formula	symmetry	case	method	work function Φ [eV]
(110) B2 TiTc surface	-	-	r²SCAN	4.55
Ba3Sn4Ge2	P-3m1	(10-13) surface	r²SCAN	3.30
(10-11) Fe8Si surface	R-3, #148	-	r²SCAN	4.34
(0001) HfTi2Ni9 surface	P63/mmc, #194	spin-paired calculation	r²SCAN	5.11
(11-20) NaAu3Sn4 surface	P63mc, #186	-	r²SCAN	4.03
(0001) Zr3N surface	P-31m, #162	-	r²SCAN	4.43
TaPtCu	Imm2	(110) surface	r²SCAN	4.92
Co4Rh	I4/m	(231) surface	r²SCAN	4.71